compound & case & functional & remark & core-level O 1s binding-energy shift (relative to its element's mean in the defect-free film) [eV] \\
\hline
amorphous InGaZnO4 (cooled at 3 K/ps) & O atom (of a hydroxyl; neighbours Zn at 1.88 Å (which has 4 O), In at 2.20 Å (6 O); H at 0.997 Å; 1.0 Å from the defect) at an O vacancy holding two H (charge +2; as one H on metal and a hydroxyl; the missing O was bonded to 1 In, 1 Ga and 2 Zn; nearest metals Ga at 1.9 Å, Zn at 2.1 Å, Zn at 2.5 Å, In at 2.6 Å and Ga at 3.5 Å) & r2SCAN ΔSCF & a learned potential made the glass; includes a lasting rearrangement of the glass; without the cell's charged background, about 0.2 eV higher per unit of positive charge & 0.65 \\